Computed values

α-quartz SiO2 (P3221), Tc on Si's site, charge +2, spin 1/2, about C2 symmetry by HSE06 → total oxygen spin population 0.33 electrons, total silicon spin population 0.01 electrons, total technetium spin population 0.66 electrons